DFT results

According to transition-state theory on optB88-vdW//r²SCAN+rVV10, MoF6 adsorbed on a full inhibitor layer of butylphosphonic acid (bound by BuPO3H2 + OH* → PC4H10O3* + H2O; 3.4 per nm²), less one molecule per cell, on amorphous SiO2 with 4.1 OH per nm² (1.45 nm² cell, gas at 10 Pa) (remark: not checked against measurements; one patch of a glass that a learned potential made; the slab has a lower form; with estimated vibrations) has a log10 of the equilibrium fractional coverage by the intact molecule, ignoring reactions (400 °C) of -6.1.
At the transition-state theory on rev-vdW-DF2//r²SCAN+rVV10 level, MoOF4 adsorbed on W(110) (clean surface) (1.13 nm² supercell, gas pressure 10 Pa) (remark: this method missed its lab check on desorption; the adsorbed molecule has a nearly broken bond) shows a log10 of the equilibrium fractional coverage by the intact molecule, ignoring reactions (250 °C) of 0.0.
According to transition-state theory on optB88-vdW//r²SCAN+rVV10, MoCl5 adsorbed on a full inhibitor layer of benzenethiol (bound by PhSH + OH* → C6H5S* + H2O; 2.7 per nm²), less one molecule per cell, on a-Al₂O₃ with an OH site density of 7.2 sites/nm² (1.11 nm² supercell, gas pressure 10 Pa) (remark: not checked against measurements; one patch of a glass that a learned potential made; the slab has a lower form; with estimated vibrations) has a log10 of the equilibrium fractional coverage by the intact molecule, ignoring reactions (400 °C) of -2.3.
According to transition-state theory on ωB97M-V//r²SCAN+rVV10, (cyclopentadienyl)tris(dimethylamido)hafnium adsorbed on a full inhibitor layer of methanesulfonic acid (bound by MeSO3H + NH2* → CH3SO3* + NH3; 3.4 per nm²), less one molecule per cell, on amorphous Si₃N₄ with 4.3×10¹⁴ cm⁻² NH₂ and 4.3×10¹⁴ cm⁻² NH (1.16 nm² supercell, gas pressure 10 Pa) (remark: not checked against measurements; one patch of a glass that a learned potential made; the slab has a lower form; with estimated vibrations) has a log10 of the equilibrium fractional coverage by the intact molecule, ignoring reactions (250 °C) of -5.4.
At the transition-state theory on ωB97M-V//r²SCAN+rVV10 level, methoxo(methyl)bis(methylcyclopentadienyl)hafnium adsorbed on a full inhibitor layer of acetylacetone (enol) (bound by Hacac + OH* → C5H7O2* + H2O; 3.3 per nm²), less one molecule per cell, on a-HfO₂ with an OH site density of 6.7 sites/nm² (1.19 nm² supercell, gas pressure 10 Pa) (remark: not checked against measurements; one patch of a glass that a learned potential made; with estimated vibrations) shows a log10 of the equilibrium fractional coverage by the intact molecule, ignoring reactions (250 °C) of -6.3.
According to transition-state theory on r²SCAN+rVV10, AlCl3 adsorbed on a full inhibitor layer of (dimethylamino)trimethylsilane (bound by SiMe3(NMe2) → SiC5H14N* + ½ H2; 1.9 per nm²), less one molecule per cell, on bare Ru(0001) (1.57 nm² cell, gas at 10 Pa) (remark: not checked against measurements; with estimated vibrations) has a log10 of the equilibrium fractional coverage by the intact molecule, ignoring reactions (250 °C) of 0.0.
According to transition-state theory on optB88-vdW//r²SCAN+rVV10, WF6 adsorbed on a full inhibitor layer of aniline (bound by aniline → C6H6N* + ½ H2; 4.5 per nm²), less one molecule per cell, on clean (100)-oriented TiN surface (1.78 nm² supercell, gas pressure 10 Pa) (remark: not checked against measurements; it binds more strongly between the inhibitors; the adsorbed precursor is ionized, so this holds only at about one per cell; with estimated vibrations) has a log10 of the equilibrium fractional coverage by the intact molecule, ignoring reactions (400 °C) of -6.4.
At the transition-state theory on rev-vdW-DF2//r²SCAN+rVV10 level, trimethylindium adsorbed on a full inhibitor layer of (dimethylamino)trimethylsilane (bound by SiMe3(NMe2) → SiC5H14N* + ½ H2; 2.0 per nm²) on Mo(110) (clean surface) (1.54 nm² supercell, gas pressure 10 Pa) (remark: not checked against measurements; with estimated vibrations) shows a log10 of the equilibrium fractional coverage by the intact molecule, ignoring reactions (250 °C) of -9.7.